1. m-HfO2, Ti_Hf-N_O, charge 0, spin 1/2, on the O site with 3 Hf at a mean 2.08 Å, about C1 symmetry, nucleus: O with 3 Hf at 2.02 to 2.16 Å, 2.81 Å from the atom with the most spin: HSE06 (remark: this charge is never the stable one) net p spin on the atom (in its PAW sphere) 0.023 electrons
2. AlN, Mg_Al-B_Al, charge +1, spin 1, about Cs symmetry, nucleus: N with 3 Al at 1.89 to 1.92 Å, with the most spin: HSE06 net p spin on the atom (in its PAW sphere) 0.514 electrons
3. rutile SnO2, Os_Sn defect, charge +3, spin 1/2, about D2h symmetry, nucleus: O with 1 Os at 1.89 Å and 2 Sn at 2.18 to 2.23 Å, 1.89 Å from the atom with the most spin, mean of 4 alike: HSE06 net p spin on the atom (in its PAW sphere) 0.030 electrons
4. h-BN [P63/mmc], Va_B-C_B, at the measured lattice, charge 0, spin 1, about Cs symmetry, nucleus: N with 2 B at 1.39 to 1.41 Å, 2.73 Å from the atom with the most spin: HSE06 (remark: not fully relaxed) net p spin on the atom (in its PAW sphere) 0.519 electrons
5. MgO [Fm-3m], S on O's site, charge +1, spin 1/2, about D2h symmetry, nucleus: O with 6 Mg at 2.11 to 2.18 Å, 2.92 Å from the atom with the most spin, mean of 2 alike: HSE06 net p spin on the atom (in its PAW sphere) 0.120 electrons
6. α-quartz GeO2 [P3121], Va_O-Al_Ge, charge 0, spin 1/2, about C1 symmetry, nucleus: O with 2 Ge at 1.74 to 1.76 Å, 1.76 Å from the atom with the most spin: HSE06 net p spin on the atom (in its PAW sphere) 0.056 electrons
7. A-type La2O3, N_O-Ge_La, charge +3, spin 1/2, on the O site with 4 La at a mean 2.39 Å, about C1 symmetry, nucleus: O with 1 N at 1.35 Å and 5 La at 2.76 to 3.17 Å, 1.35 Å from the atom with the most spin: HSE06 net p spin on the atom (in its PAW sphere) 0.239 electrons
8. ZnO, Va_Zn-Li_Zn, charge -1, spin 1, about C1 symmetry, nucleus: O with 3 Zn at 2.00 to 2.02 Å, 3.68 Å from the atom with the most spin: HSE06 net p spin on the atom (in its PAW sphere) 0.679 electrons
9. alpha-quartz SiO2 [P3221], Ge on Si's site next to interstitial Na, charge 0, spin 1/2, about C1 symmetry, nucleus: O with 1 Si at 1.60 Å, 1 Ge at 1.85 Å and 1 Na at 2.19 Å, 1.85 Å from the atom with the most spin: HSE06 (remark: this charge is never the stable one) net p spin on the atom (in its PAW sphere) 0.021 electrons
10. C-type Y2O3, Cu_Y defect, charge -1, spin 1/2, on the Y site with 6 O at a mean 2.28 Å, about C1 symmetry, nucleus: O with 1 Cu at 2.05 Å and 3 Y at 2.24 to 2.33 Å, 2.05 Å from the atom with the most spin: HSE06 net p spin on the atom (in its PAW sphere) 0.035 electrons
11. GaN, F_i-Be_Ga, charge -1, spin 1/2, about Cs symmetry, nucleus: N with 3 Ga at 1.87 to 1.92 Å and 1 F at 2.05 Å, with the most spin: HSE06 net p spin on the atom (in its PAW sphere) 0.531 electrons
12. θ-Al2O3 [C2/m], Va_Al-N_O, charge 0, spin 1, on the Al site with 4 O at a mean 1.77 Å and the O site with 3 Al at a mean 1.83 Å, about Cs symmetry, nucleus: O with 4 Al at 1.79 to 2.02 Å, 3.2 Å from the atom with the most spin: HSE06 net p spin on the atom (in its PAW sphere) 0.009 electrons
13. tetragonal SrTiO3 [I4/mcm], Ir_Ti defect, charge +2, spin 3/2, about C1 symmetry, nucleus: O with 1 Ir at 1.92 Å, 1 Ti at 2.06 Å and 2 Sr at 2.69 to 2.72 Å, 1.92 Å from the atom with the most spin: HSE06 (remark: some of the distortion may be the host's own) net p spin on the atom (in its PAW sphere) 0.138 electrons
14. monoclinic ZrO2, Ga_Zr defect, charge +2, spin 3/2, about C1 symmetry, nucleus: O with 1 Ga at 2.17 Å and 2 Zr at 2.29 to 2.36 Å, with the most spin: HSE06 (remark: a lower, rearranged state exists) net p spin on the atom (in its PAW sphere) 0.740 electrons
15. monoclinic Ga2O3, Be_Ga-Al_Ga, charge +1, spin 1, on the Ga site with 4 O at a mean 1.84 Å and the Ga site with 6 O at a mean 2.00 Å, about C1 symmetry, nucleus: O with 3 Ga at 1.87 to 1.98 Å, 4.65 Å from the atom with the most spin: HSE06 net p spin on the atom (in its PAW sphere) 0.187 electrons
16. sinoite (Si2N2O), O_N-B_Si, charge +1, spin 1/2, about C1 symmetry, nucleus: O with 1 B at 1.35 Å and 1 Si at 1.66 Å, 2.47 Å from the atom with the most spin: HSE06 net p spin on the atom (in its PAW sphere) 0.029 electrons
17. ordered Hf0.5Zr0.5O2 [Pc], Sc_Hf-La_Hf, polar orthorhombic phase, Hf and Zr in alternate (001) planes, charge -1, spin 1/2, about C1 symmetry, nucleus: O with 1 O at 2.08 Å, 2 Zr at 2.17 to 2.29 Å, 1 Hf at 2.20 Å and 1 Sc at 2.31 Å, 2.08 Å from the atom with the most spin: HSE06 (remark: this charge is never the stable one) net p spin on the atom (in its PAW sphere) 0.344 electrons
18. GaAs, Va_As-Be_Ga, charge +1, spin 1/2, about Cs symmetry, nucleus: Be with 3 As at 2.20 to 2.21 Å, part of the defect, 4.4 Å from the atom with the most spin: HSE06 (remark: this charge is never the stable one) net p spin on the atom (in its PAW sphere) 0.004 electrons
19. cubic In2O3, Zn_In-Ge_In, charge +1, spin 1/2, on the In site with 6 O at a mean 2.18 Å and the In site with 6 O at a mean 2.19 Å, about C1 symmetry, nucleus: O with 1 Zn at 2.04 Å and 3 In at 2.24 to 2.27 Å, 2.61 Å from the atom with the most spin: HSE06 (remark: a lower, rearranged state exists) net p spin on the atom (in its PAW sphere) 0.183 electrons
20. InGaZnO4 [P2/m], Sn_Ga-Li_Zn, Ga and Zn ordered in rows, charge +1, spin 1/2, about C1 symmetry, nucleus: O with 2 Ga at 1.91 to 2.12 Å and 2 Zn at 1.97 to 2.01 Å, 2.69 Å from the atom with the most spin: HSE06 net p spin on the atom (in its PAW sphere) 0.036 electrons